Simulation summary

compound & symmetry & system & functional & remark & result \\
\hline
ceria (cerium dioxide) & - & Nb atom occupying a Ce lattice site & r²SCAN & - & Bader charge of the Nb atom in charge state +1 2.83 e \\
Nb on Mo's site beside N on S's site in free-standing monolayer 2H-MoS2 & - & - & HSE06 & such sites, shapes and spins missed their lab check & net Bader charge of Nb in the -1 charge state 1.82 e; nearest-neighbour N–Mo distance in charge state -1 1.99 Å; net Bader charge of N in the -1 charge state -1.17 e; net magnetic moment from spin at q = -2 0.0 μB; nearest-neighbour Nb–N distance in charge state -2 2.03 Å; net Bader charge of Nb in the -2 charge state 1.82 e \\
rutile titanium dioxide & - & Nb atom occupying a Ti lattice site & r²SCAN & - & Bader charge of the Nb atom in charge state +1 2.92 e \\
cubic Y2O3 & Ia-3 & Nb on Y's site, on the 8a site with 6 O neighbours at a mean 2.28 Å & r²SCAN & may be far off, from a poor partition & Bader charge of the Nb atom in charge state +2 2.88 e; Bader charge of the Nb atom in charge state +1 2.48 e; Bader charge of the Nb atom in charge state 0 2.03 e; Bader charge of the Nb atom in charge state -1 1.55 e \\